Computed values

Q: What does r2SCAN+rVV10 give for the ligand transfer O* + WOF4 → O-WOF3* + F*, which hands F to a top Si atom (originally bonded to 4 O) on a-SiO₂ with 1.4 free OH/nm² (1.45 nm² cell) (remark: not checked against measurements; one patch of a glass that a learned potential made; the site is in a strained three-membered ring; the surface is metastable, as it has a lower form)?
A: The adsorption energy before reaction (negative if bound) is -1.11 eV, the reaction energy (from the separated reactants to the product) is -2.11 eV and the reaction energy (from the separated reactants to the product, at the best site found) is -2.25 eV.